Computed values

## monoclinic ZrO2 (P21/c), Si on Zr's site next to Si on Zr's site, charge +1, spin 1/2, about C1 symmetry, nucleus: Zr with 7 O at 2.04 to 2.37 Å, 2.16 Å from the atom with the most spin
DD-PBE0 on HSE06 geometries results
quadrupole coupling eQVzz/h of ⁹¹Zr: 30.3 MHz
net spin on the atom (in its Voronoi cell): -0.005 electrons